Calculated properties

formula, symmetry, theory, reflectance at 450 nm [%], reflectance at 550 nm [%], reflectance at 633 nm [%], reflectance at 650 nm [%]
LaAuGe₃, Cmcm, r2SCAN, 61, 61, 65, 66
Cu4Au4Zn3, Immm, r2SCAN, 52, 76, 86, 87
Mg₂Au₄ZnGe, R3̄m, r2SCAN, 78, 76, 73, 73
CaRu₂Si₂, Fddd, r2SCAN, 43, 41, 42, 43
Ni4GaGe3, Cm, r2SCAN, 44, 51, 54, 54
Ti2Pd3In2, R-3m, r2SCAN, 45, 51, 54, 54
Y₈Si₃PTe₃, R3̄m, r²SCAN+rVV10, 35, 33, 41, 41
SrCrC, P4/nmm, r²SCAN+rVV10, 27, 30, 40, 41